First-principles data

Crystal & Space group & Case & Method & Result \\
\hline
Cs2PtP2 & Cmcm & - & HSE06 hybrid DFT & theoretical direct gap E$_g$^dir 1.90 eV \\
K$_3$Sb$_2$Te$_3$ & R3 & - & r²SCAN+rVV10 & mass density 3.69 g cm⁻³; decomposition energy (negative if stable) 96 meV/atom; crystal binding energy relative to isolated atoms 2.70 eV/atom \\
TlCa2TaO6 & P21/c & gap: HSE06, wavelength: 589, thickness: 500 & r²SCAN+rVV10 & theoretical Kane energy E$_P$ of the lowest direct interband transition 0.00 eV \\
V$_4$HO$_5$ & P2/c & - & r²SCAN+U & maximum magnetic moment on an individual atom 1.73 μ_B; net magnetization 0.00 T; FM stabilisation energy against the most favourable competing order -35 meV per magnetic atom \\
ScNiAl & Cmcm & - & r2SCAN meta-GGA & net magnetic moment μ 0.0 μB/atom \\
Hf$_2$Zr$_3$Cu$_3$ & P6$_3$/mcm & - & r2SCAN meta-GGA & net magnetic moment μ 0.2 μB/atom \\
Lu$_2$HfO$_5$ & C2/c & - & r2SCAN meta-GGA & mass density 9.32 g cm⁻³; decomposition energy (negative if stable) 58 meV/atom; crystal binding energy relative to isolated atoms 7.45 eV/atom \\
V$_3$AlN & Pm$\bar{3}$m & - & r2SCAN meta-GGA & G-modulus 75 GPa; Young's modulus E 195 GPa \\